First-principles data

Task: estimate the DFT-r2SCAN result for BiAu4Sr4Sb3 in #215.
Answer: lattice constant a 7.044 Å, density 8.138 g/cm³ and mean distance to the nearest neighbour 3.037 Å

Task: estimate the DFT-HSE06 result for ScNb2Zn6 in P6/mmm.
Answer: density of states within about 0.2 eV of the Fermi level 0.443 states/eV per atom